Computed values

MgSO4 (magnesium sulfate) (#216)
functional: r2SCAN meta-GGA
nearest neighbours (S–O): 1.47 Å
nearest neighbours (Mg–O): 1.91 Å

PbMgZnF6 (#163)
functional: r2SCAN meta-GGA
nearest neighbours (Mg–F): 1.99 Å
nearest neighbours (Zn–F): 2.03 Å
nearest neighbours (Pb–F): 2.48 Å

BaIn2As2 (#194)
functional: r2SCAN+rVV10
nearest neighbours (In–As): 2.73 Å
nearest neighbours (Ba–As): 3.27 Å

Tl3TbEr2Te6 (#12)
functional: r2SCAN+rVV10
nearest neighbours (Er–Te): 3.06 Å
nearest neighbours (Tb–Te): 3.09 Å
nearest neighbours (Tl–Te): 3.41 Å

Rb3CePm2Se6 (#12)
functional: r2SCAN+rVV10
nearest neighbours (Pm–Se): 2.96 Å
nearest neighbours (Ce–Se): 2.99 Å
nearest neighbours (Rb–Se): 3.42 Å

AgBiPtTe3 (#62)
functional: r2SCAN+rVV10
nearest neighbours (Pt–Te): 2.64 Å
nearest neighbours (Ag–Te): 2.84 Å
nearest neighbours (Bi–Pt): 2.99 Å

Sc3Au2Zn7 (#166)
functional: r2SCAN meta-GGA
nearest neighbours (Zn–Zn): 2.55 Å
nearest neighbours (Au–Zn): 2.66 Å
nearest neighbours (Sc–Zn): 2.98 Å
nearest neighbours (Sc–Au): 3.01 Å

Zn2CrTa2O8 (#2)
functional: r2SCAN+U
nearest neighbours (Ta–O): 1.83 Å
nearest neighbours (Zn–O): 1.95 Å
nearest neighbours (Cr–O): 2.01 Å

TaAu5 (#123)
functional: r2SCAN meta-GGA
nearest neighbours (Ta–Au): 2.85 Å
nearest neighbours (Au–Au): 2.91 Å

KCoP3O9 (#188)
functional: r2SCAN+U
nearest neighbours (P–O): 1.49 Å
nearest neighbours (Co–O): 2.10 Å
nearest neighbours (K–O): 2.76 Å

Mg7Al (#225)
functional: r2SCAN meta-GGA
nearest neighbours (Mg–Al): 3.13 Å
nearest neighbours (Mg–Mg): 3.13 Å

Mo3Te2S4 (#156)
functional: r2SCAN+rVV10
nearest neighbours (Mo–S): 2.43 Å
nearest neighbours (Mo–Te): 2.68 Å

NaPb2SbBr8 (#10)
functional: r2SCAN+rVV10
nearest neighbours (Sb–Br): 2.81 Å
nearest neighbours (Pb–Br): 2.92 Å
nearest neighbours (Na–Br): 2.95 Å

CsU(PO4)2 (#12)
functional: r2SCAN+U
nearest neighbours (P–O): 1.48 Å
nearest neighbours (U–O): 2.13 Å
nearest neighbours (Cs–O): 3.21 Å

Li4TiTe3O12 (#3)
functional: r2SCAN meta-GGA
nearest neighbours (Te–O): 1.89 Å
nearest neighbours (Li–O): 1.93 Å
nearest neighbours (Ti–O): 1.95 Å

KAuZrTe2Se (#11)
functional: r2SCAN+rVV10
nearest neighbours (Au–Se): 2.59 Å
nearest neighbours (Zr–Se): 2.71 Å
nearest neighbours (Au–Te): 2.81 Å
nearest neighbours (Zr–Te): 2.84 Å
nearest neighbours (K–Se): 3.31 Å